DFT results

reaction Al(Me-amd)(CH3)2* → Al(Me-amd)(CH3)* + CH3* on Cu(111), Me-amd: N,N'-dimethylacetamidinate by harmonic transition-state theory on optB88-vdW//rev-vdW-DF2 (remark: the same calculation in rev-vdW-DF2 missed its lab check on barriers) -> log10 of the reactive sticking coefficient at 300 °C -1.3
CH3OH* → CH3O* + H* on EtCp-precovered Rh(111) (1.9 EtCp/nm²), lateral cell area: 1.57 nm² by harmonic transition-state theory on rev-vdW-DF2 (remark: this method missed its lab check on clean surfaces' barriers; any barrier to entering the layer is left out) -> log10 of the probability of reaction per impinging gas molecule at 300 °C, provided the layer does not block it -3.7
reaction Co(iPr-amd)2* → Co(iPr-amd)* + iPr-amd* on Si-terminated CoSi2(111) precovered with 6.1 Co per nm², 1.49 nm² cell, iPr-amd: N,N'-diisopropylacetamidinate by harmonic transition-state theory on rev-vdW-DF2 (remark: this method missed its lab check on clean surfaces' barriers; DFT didn't follow the whole path; may be too fast, as any rise to the separated fragments isn't counted) -> log10 of the reactive sticking coefficient at 300 °C 0.0
the reaction TiF4* → TiF3* + F* on Si-terminated C54-TiSi2(111) precovered with 10.3 Cl per nm², 1.36 nm² cell by harmonic transition-state theory on r2SCAN+rVV10//rev-vdW-DF2 (remark: the same calculation in rev-vdW-DF2 missed its lab check on clean surfaces' barriers; the surface itself rearranges; counts from the reactant's rearranged layer; the top may be too high, as its layer is in a higher form than the reactant's; may include a further rebuilding of the surface; a lower path, on which other bonds change too, may exist; only an estimate, as no saddle converged; may be too fast, as any rise to the separated fragments isn't counted) -> log10 of the probability of reaction per impinging gas molecule at 300 °C, provided the layer does not block it -22.9
reaction Ni(iPr-amd)2* → Ni(iPr-amd)* + iPr-amd* on Al/Ni-terminated NiAl(110) precovered with 12.2 Al per nm², 1.64 nm² cell, iPr-amd: N,N'-diisopropylacetamidinate by harmonic transition-state theory on rev-vdW-DF2 (remark: this method missed its lab check on clean surfaces' barriers; the saddle has no imaginary mode on a rigid slab; the surface itself rearranges; may be too fast, as any rise to the separated fragments isn't counted) -> log10 of the reactive sticking coefficient at 300 °C 0.0
Si3H8* → SiH3SiH2SiH2* + H* on the Si-terminated NbSi2(10-12) surface with 7.8 CH3/nm² preadsorbed, lateral cell area: 1.53 nm² by harmonic transition-state theory on rev-vdW-DF2 (remark: this method missed its lab check on clean surfaces' barriers; the surface itself rearranges; may include a further rebuilding of the surface; getting through the layer probably has a higher barrier) -> log10 of the probability of reaction per impinging gas molecule at 300 °C, provided the layer does not block it -1.8
reaction Al(N(CH3)2)3* → Al(N(CH3)2)2* + N(CH3)2* on Al-terminated θ-CuAl2(001) precovered with 1.1 iPr-amd per nm², 1.83 nm² cell, iPr-amd: N,N'-diisopropylacetamidinate by harmonic transition-state theory on RPBE//rev-vdW-DF2 (remark: may be too fast, as any rise to the separated fragments isn't counted) -> log10 of the probability of reaction per impinging gas molecule at 300 °C, provided the layer does not block it -14.6
the reaction O2* → 2 O* on Ir(111) precovered with 1.9 hfac per nm², 1.61 nm² cell, hfac: hexafluoroacetylacetonate by harmonic transition-state theory on r2SCAN+rVV10//rev-vdW-DF2 (remark: the same calculation in rev-vdW-DF2 missed its lab check on clean surfaces' barriers; any barrier to entering the layer is left out) -> log10 of the probability of reaction per impinging gas molecule at 300 °C, provided the layer does not block it 0.0
dissociation of adsorbed H2O into adsorbed OH and H on AlCl-precovered Al/Rh-terminated RhAl(110) (3.0 AlCl/nm²), lateral cell area: 1.01 nm² by harmonic transition-state theory on r2SCAN+rVV10//rev-vdW-DF2 (remark: the same calculation in rev-vdW-DF2 missed its lab check on clean surfaces' barriers; the search may have missed a lower arrangement of the layer; any barrier to entering the layer is left out) -> log10 of the probability of reaction per impinging gas molecule at 300 °C, provided the layer does not block it -0.9
MoCl5* → MoCl4* + Cl* on Si-terminated tetragonal MoSi2(112) with 4.8 Cl/nm² preadsorbed, lateral cell area: 1.24 nm² by harmonic transition-state theory on RPBE//rev-vdW-DF2 (remark: the surface itself rearranges; the layer rearranges into a higher form than its reference, and a lower one may exist; may be too fast, as any rise to the separated fragments isn't counted) -> log10 of the probability of reaction per impinging gas molecule at 300 °C, provided the layer does not block it -25.2
step AlCl3* → AlCl2* + Cl* on Cl-precovered CoAl(110) (Al/Co termination, 6.6 Cl nm⁻²), lateral cell area: 0.91 nm² by harmonic transition-state theory on RPBE//rev-vdW-DF2 (remark: the saddle has no imaginary mode on a rigid slab; the layer rearranges into a higher form than its reference, and a lower one may exist; any barrier to entering the layer is left out; may be too fast, as any rise to the separated fragments isn't counted) -> log10 of the probability of reaction per impinging gas molecule at 300 °C, provided the layer does not block it -16.4
TaI5* → TaI4* + I* on the Si-terminated TaSi2(10-12) surface with 6.5 CH3/nm² preadsorbed, lateral cell area: 1.53 nm² by harmonic transition-state theory on r2SCAN+rVV10//rev-vdW-DF2 (remark: the same calculation in rev-vdW-DF2 missed its lab check on clean surfaces' barriers; the surface itself rearranges; any barrier to entering the layer is left out; may be too fast, as any rise to the separated fragments isn't counted) -> log10 of the probability of reaction per impinging gas molecule at 300 °C, provided the layer does not block it 0.0
TiCl4(a) → TiCl3(a) + Cl(a) on Al-terminated Al3Ti(110) predosed to a coverage of 17.9 Ti atoms/nm², lateral cell area: 1.4 nm² by harmonic transition-state theory on r2SCAN+rVV10//rev-vdW-DF2 (remark: the same calculation in rev-vdW-DF2 missed its lab check on clean surfaces' barriers; the surface itself rearranges; may be too fast, as any rise to the separated fragments isn't counted) -> log10 of the reactive sticking coefficient at 300 °C 0.0
reaction IrCl(CO)3* → IrCl(CO)2* + CO* on Si-terminated IrSi(011) (axes b < a < c) precovered with 7.6 CH3 per nm², lateral cell area: 1.57 nm² by harmonic transition-state theory on r2SCAN+rVV10//rev-vdW-DF2 (remark: the same calculation in rev-vdW-DF2 missed its lab check on clean surfaces' barriers; the layer rearranges into a higher form than its reference, and a lower one may exist; any barrier to entering the layer is left out; may be too fast, as any rise to the separated fragments isn't counted) -> log10 of the probability of reaction per impinging gas molecule at 300 °C, provided the layer does not block it -6.2
reaction Ni(dmap)2* → Ni(CH3N(CH3)CH2C(CH3)O)(dmap)* + H* on Ni/Si-terminated NiSi(111) precovered with 3.9 I per nm², 1.54 nm² cell, dmap: 1-dimethylamino-2-propoxide by harmonic transition-state theory on optB88-vdW//rev-vdW-DF2 (remark: the same calculation in rev-vdW-DF2 missed its lab check on clean surfaces' barriers; the saddle has no imaginary mode on a rigid slab; any barrier to entering the layer is left out; may be too fast, as any rise to the separated fragments isn't counted) -> log10 of the probability of reaction per impinging gas molecule at 300 °C, provided the layer does not block it 0.0
reaction TiBr4* → TiBr3* + Br* on Al-terminated γ-TiAl(110) precovered with 3.7 CH3CH(CH2)CH3 per nm², lateral cell area: 1.37 nm² by harmonic transition-state theory on r2SCAN+rVV10//rev-vdW-DF2 (remark: the same calculation in rev-vdW-DF2 missed its lab check on clean surfaces' barriers; the surface itself rearranges; the layer rearranges into a higher form than its reference, and a lower one may exist; may include a further rebuilding of the surface; getting through the layer probably has a higher barrier; no saddle, as the path falls straight to the products; the slab's lower magnetic state isn't used; may be too fast, as any rise to the separated fragments isn't counted) -> log10 of the probability of reaction per impinging gas molecule at 300 °C, provided the layer does not block it -1.9
(CH3)2NNH2* → CH3N(CH2)NH2* + H* on Ru(0001) with 0.6 p-cymene molecules per nm² preadsorbed, 1.59 nm² cell, cymene: p-cymene by harmonic transition-state theory on optB88-vdW//rev-vdW-DF2 (remark: the same calculation in rev-vdW-DF2 missed its lab check on clean surfaces' barriers; any barrier to entering the layer is left out; may be too fast, as any rise to the separated fragments isn't counted) -> log10 of the probability of reaction per impinging gas molecule at 300 °C, provided the layer does not block it 0.0
WO2Cl2* → WO2Cl* + Cl* on Si-terminated tetragonal WSi2(112) with 8.0 Cl/nm² preadsorbed, lateral cell area: 1.24 nm² by harmonic transition-state theory on rev-vdW-DF2 (remark: this method missed its lab check on clean surfaces' barriers; the layer has a lower arrangement that the search missed; the saddle has no imaginary mode on a rigid slab; the surface itself rearranges; the layer rearranges into a higher form than its reference, and a lower one may exist; may include a further rebuilding of the surface; may be too fast, as any rise to the separated fragments isn't counted) -> log10 of the probability of reaction per impinging gas molecule at 300 °C, provided the layer does not block it -2.5
the reaction MoCp(CO)2(NO)* → Mo(cyclo[CCHCHCHCH])(CO)2(NO)* + H* on Mo(110) precovered with 4.6 NH per nm², 1.75 nm² cell by harmonic transition-state theory on r2SCAN+rVV10//rev-vdW-DF2 (remark: the same calculation in rev-vdW-DF2 missed its lab check on clean surfaces' barriers; the barrier may be far too high, as the path may not begin at the reactant's lowest pose; may be too fast, as any rise to the separated fragments isn't counted) -> log10 of the probability of reaction per impinging gas molecule at 300 °C, provided the layer does not block it 0.0
the reaction ScCp2Cl* → ScCpCl* + (Cp)* on Al/Sc-terminated Al3Sc(111) precovered with 6.9 CH3 per nm², 2.03 nm² cell by harmonic transition-state theory on RPBE//rev-vdW-DF2 (remark: the barrier may be far too high, as the path may not begin at the reactant's lowest pose; DFT didn't follow the whole path; may be too fast, as any rise to the separated fragments isn't counted) -> log10 of the probability of reaction per impinging gas molecule at 300 °C, provided the layer does not block it -35.3
reaction CoCp2* → Co(cyclo[CCHCHCHCH])(Cp)* + H* on Co/Si-terminated CoSi(100) precovered with 10.2 H per nm², lateral cell area: 1.56 nm² by harmonic transition-state theory on rev-vdW-DF2 (remark: this method missed its lab check on clean surfaces' barriers; any barrier to entering the layer is left out; may be too fast, as any rise to the separated fragments isn't counted) -> log10 of the probability of reaction per impinging gas molecule at 300 °C, provided the layer does not block it 0.0
the reaction Ru(CO)4* → Ru(CO)3* + CO* on Al-terminated RuAl(100) precovered with 13.0 H per nm², 1.07 nm² cell by harmonic transition-state theory on RPBE//rev-vdW-DF2 (remark: the saddle has no imaginary mode on a rigid slab; the layer rearranges into a higher form than its reference, and a lower one may exist; may be too fast, as any rise to the separated fragments isn't counted) -> log10 of the probability of reaction per impinging gas molecule at 300 °C, provided the layer does not block it 0.0
Al(CH3)F2* → Al(CH3)F* + F* on Pt(111) by harmonic transition-state theory on optB88-vdW//rev-vdW-DF2 (remark: the same calculation in rev-vdW-DF2 missed its lab check on barriers) -> log10 of the reactive sticking coefficient at 300 °C -2.4
reaction SiH3N(CH3)2* → SiH2N(CH3)2* + H* on Ni-terminated δ-Ni2Si(100) (axes b < a < c) precovered with 2.9 CH2CHCH2 per nm², lateral cell area: 1.05 nm² by harmonic transition-state theory on RPBE//rev-vdW-DF2 (remark: the layer rearranges into a higher form than its reference, and a lower one may exist; may be too fast, as any rise to the separated fragments isn't counted) -> log10 of the probability of reaction per impinging gas molecule at 300 °C, provided the layer does not block it -5.1